Computed values

Compound	Space group	Case	Method	Remark	Surface energy [J/m²]
tetragonal MgCoGe	P4/nmm	(100)-oriented surface, 17.3 Å thick film	DFT-HSE06	doubtful: it includes the strain energy of another functional's geometry	1.63
monoclinic MgBi2	C2/m	(001)-oriented surface, 8.6 Å thick film	MACE-MPA-0 (machine-learned potential)	-	0.19
tetragonal Sc5PSe4	I4/m	(100)-oriented surface, 12.8 Å thick film	PET-OMAD-S (machine-learned potential)	-	0.96
monoclinic AgZnInSe3	Cm	(010)-oriented surface, 4.1 Å thick film	r2SCAN+D3(BJ)-ATM	doubtful: it includes the strain energy of another functional's geometry	0.39
orthorhombic BaLaNO	Pca21	(100)-oriented surface, 11.1 Å thick film	DFT-r2SCAN	-	0.65
RbLiZnO2	C2/m	(100) surface, 14.3 Å film	HSE03	doubtful: it includes the strain energy of another functional's geometry	0.53
rhombohedral MgNi2In4	R-3m	(10-11)-oriented surface, 11.1 Å thick film	DFT (LDA)	doubtful: it includes the strain energy of another functional's geometry	1.00
monoclinic CuIn2Se3Cl	Cm	(010)-oriented surface, 10.2 Å thick film	DFT-HSE06	-	0.37
trigonal AgCuAl3	P-3m1	(11-20)-oriented surface, 8.4 Å thick film	BLYP	doubtful: it includes the strain energy of another functional's geometry	0.33
tetragonal Mg5La4Y	P4/mmm	(110)-oriented surface, 11.0 Å thick film	vdW-DF2	doubtful: it includes the strain energy of another functional's geometry	0.74
hexagonal YCoGa	P-62m	(10-10)-oriented surface, 11.9 Å thick film	DFT-PBEsol	-	1.68
tetragonal Ca5Zn4Ga	P4/mmm	(101)-oriented surface, 7.1 Å thick film	r2SCAN+SOC	doubtful: it includes the strain energy of another functional's geometry	0.92
hexagonal Ta4CN3	P-6m2	(11-20)-oriented surface, 7.4 Å thick film	DFT (LDA)	doubtful: it includes the strain energy of another functional's geometry	3.40
trigonal CsPbTlCl6	P312	(11-20)-oriented surface, 3.6 Å thick film	DFT-PBEsol	-	0.13
orthorhombic CaAg2SiSe4	I222	(100)-oriented surface, 14.1 Å thick film	SevenNet-0 (machine-learned potential)	doubtful: the cells may differ in a second way, such as a distortion that only some of them made, so their differences needn't come from the stated change	0.17
CaLaCuGa	F-43m	(110) surface, 12.8 Å film	DFT-PBEsol	-	0.86